## Ti3Ga5 [Pmmm], neutral Ga-on-Ti antisite (next to 10 Ga and 2 Ti), 32-atom cell, Ga-rich
HSE06 results
remark: doubtful: it includes the strain energy of another functional's geometry
defect formation energy: 0.81 eV

## Ca2Ni4ZnP3 [P-4m2], neutral vacant Ca site, 30-atom cell, from the pure elements
rev-vdW-DF2 results
remark: doubtful: it includes the strain energy of another functional's geometry
defect formation energy: 3.37 eV

## ScPtNiSn [F-43m], Zr-on-Sc substitution, 1 in 8
PBEsol results
energy of substitution: 0.39 eV

## In2GaSe2S [P3m1], neutral vacant Se site (site 3 of 4), 36-atom cell, from the pure elements
LDA results
remark: doubtful: it includes the strain energy of another functional's geometry
defect formation energy: 3.19 eV

## ThZrTiO6 [Cm]
HISS results
calculated E_gap: 5.81 eV

## D019 Ti3Sn [P63/mmc], Ga substituting for Sn, 1 in 6
vdW-DF results
mean density of states in a window of roughly ±0.4 eV centred on EF: 1.201 states/eV per atom

## HgZn3SSe3 [P1]
TM results
calculated maximum gap around the Fermi energy: 0.777 eV
calculated E_gap (HOMO-LUMO): 0.777 eV

## CdVO3 [Pnma]
HLE16 results
max. atomic spin moment ms: 1.312 μ_B

## Bi2Sb2S3Se3, Sn substituting for Sb (6-fold site) in a sheet, 1 in 12
LDA results
remark: doubtful
E_vac − E_CBM: 4.89 eV

## W4ReS9Te [Cm]
HSE06+D3(BJ) results
net magnetization: 0.07 Bohr magnetons per atom

## (1 0 1) BaMn2Bi2 surface [I4/mmm], 12.9 Å film
SevenNet-0 (machine-learned potential) results
remark: not the ground state
surface energy σ: 0.34 J m⁻²

## RbScIn2Cl6 [R3], neutral vacant In site (site 1 of 2), 30-atom cell, from the pure elements
PBEsol results
defect formation energy: 0.60 eV